Computed values

With rSCAN, we obtain for Ta2Si in I4/mcm a calculated energy gap of 0.00 eV. Measurements on it find a band gap of 0 eV (metallic, no gap).
Calculations on HfVSe2Te2 in Cm with rVV10 yield a spin polarization near E<sub>F</sub> of 66.30 %, a G<sub>H</sub> of 17.76 GPa, a Hill-averaged Young's modulus of 45.32 GPa, a largest single-site spin moment (m<sub>max</sub>) of 1.394 μB and a Poisson's ratio (Hill) of 0.276.
Calculations on Ag<sub>2</sub>GeS<sub>3</sub> in Cc (under biaxial strain of -3% in the (001) plane) with DFT-PBEsol (remark: doubtful: the gap is so narrow that the bands may be inverted) yield a CBM effective mass of 0.08 mₑ.
Calculations on silicon monotelluride (SiTe) in Cm with TASK yield a calculated minimum direct band gap of 1.026 eV.